Simulation summary

According to HSE06 band edges on the r2SCAN+rVV10 line-up, the short-circuited Re(0001)/Pca2_1-ZrO$_{2}$(111)/Re(0001) heterostructure (6 cation planes thick, hcp Re strained to fit the film, abrupt single-domain model, polarization counted from cubic fluorite) (remark: this method missed its lab check) has an electron SBH at the interface on the tail side of the polarization vector of 1.80 eV, an electron injection barrier at the electrode to which the polarization points of 1.58 eV, a hole Schottky barrier height with polarization pointing away from the interface of 3.72 eV and an E$_{F}$ − E$_{V}$ at the interface that the polarisation points towards of 3.94 eV.
At the DFT-HSE06 level, Au on Si's site next to Ga on Si's site in diamond cubic Si (space group Fd-3m) (charge +1, spin 1/2, about Cs symmetry) shows a total spin-up minus spin-down population of the Au atoms of 0.16 electrons, a total spin-up minus spin-down population of the Ga atoms of 0.01 electrons and a total spin-up minus spin-down population of the Si atoms of 0.83 electrons.
At the DFT-r2SCAN level, a Ga atom (neighbours O at 1.84, 1.85 and 1.86 Å; H at 1.56 Å; nearest metal Ga at 3.13 Å; 1.56 Å from the defect) at an O vacancy holding two H (charge 0; as two H on metals; the missing O was bonded to 1 In and 2 Ga; nearest metals Ga at 2.0 Å, In at 2.1 Å, Ga at 2.5 Å, In at 3.0 Å and Ga at 3.4 Å) in amorphous 2:3:1 indium-gallium-zinc oxide (remark: such values missed their lab check; a learned potential made the glass) shows a ⁷¹Ga QCC (C_Q) of 17.2 MHz and a quadrupole asymmetry parameter η of 0.87.
According to DFT-HSE06, a Ga substitutional on Al complexed with interstitial Cu in alpha-Al$_{2}$O$_{3}$ (charge +3, spin 1, about C1 symmetry, nucleus: O with 4 Al at 1.91 to 2.12 Å and 1 Cu at 1.92 Å, 1.92 Å from the atom with the most spin, the higher in isotropic coupling's size of 2 such) has a smallest-magnitude principal value of the ¹⁷O hyperfine tensor of -3.77 MHz, an intermediate-magnitude principal value of the ¹⁷O hyperfine tensor of -3.86 MHz, a largest-magnitude principal value of the ¹⁷O hyperfine tensor of -49.1 MHz and a core-polarization contribution to the ¹⁷O isotropic hyperfine coupling constant of 11.9 MHz.
At the rev-vdW-DF2 level, adsorbed CH$_{3}$ on tetragonal MoSi$_{2}$(112) (Si termination, Si precoverage 16.9 nm⁻²) (1.24 nm² cell) (remark: the surface itself rearranges; the layer rearranges into a lower form than its reference; the layer has a lower arrangement that the search missed) shows a q$_{ads}$ (Bader) of -0.64 e, a change in work function due to adsorption of -0.43 eV and an ω$_{max}$ of the adsorbate (harmonic) of 3021 1/cm.
According to harmonic transition-state theory on r2SCAN+rVV10//rev-vdW-DF2, SiHCl$_{3}$* dissociation into SiCl$_{3}$* and H* on Si-terminated Mo$_{3}$Si(110) with 8.9 preadsorbed C atoms per nm² (1.35 nm² cell) (remark: the same calculation in rev-vdW-DF2 missed its lab check on clean surfaces' barriers; the surface itself rearranges; may include a further rebuilding of the surface; any barrier to entering the layer is left out) has a log10 of the reactive sticking probability at 300 °C, assuming no blocking by the layer of -5.0.
According to ωB97M-V/SMD//B3LYP-D4, the wet-etch step in which aqueous OH⁻ breaks the In-As bond of the InAs cluster model In(OH)$_{2}$(H$_{2}$O)-AsH$_{2}$ (6 further explicit waters, etchant at 1 mol/L, hydrolysis) (remark: this method missed its lab check; includes the metal's uptake of water; the metal may hold too few waters) has an electronic energy change on forming the reactant complex from the isolated reactants of -121.6 kJ mol⁻¹, an electronic energy of the first transition state relative to the separated reactants (In-As breaks) of -18.5 kJ/mol, an electronic energy of the intermediate relative to the separated reactants (with the bond broken and no new group other than water on the metal) of -22.7 kJ/mol, a second-step (H transfer) transition-state electronic energy relative to the reactants at infinite separation of 0.0 kJ mol⁻¹ and an electronic energy ΔE of the product complex referenced to the free reactants of -56.8 kJ mol⁻¹.
At the DFT-PBEsol level, Ga-substituted Pbca ZrO$_{2}$ (antipolar orthorhombic), Ga/(all cations) = 6.25%, compensating O vacancy site fraction = 1.56% (clamped to the polar phase's (111) plane at -1% biaxial strain, in its own lowest orientation, one quasi-random Zr30Ga2O63 cell) (remark: not checked against measurements) shows a shortest edge length of the pseudo-cubic unit cell of 4.996 Å, a pseudocubic lattice parameter b$_{pc}$, with a$_{pc}$ ≤ b$_{pc}$ ≤ c$_{pc}$ of 5.056 Å and a length of the longest pseudocubic cell edge of 5.212 Å.